Calculated properties

When BeTe(110) contacted by ZrGe₂ is calculated with DFT-r2SCAN, the interface energy E_int is 0.51 J/m2. We ran r2SCAN+rVV10 on I41/amd Mo2N(001) on Fm-3m CoO(100) (remark: this method failed a lab check: work of separation) and found that its W_sep is 3.30 J/m2.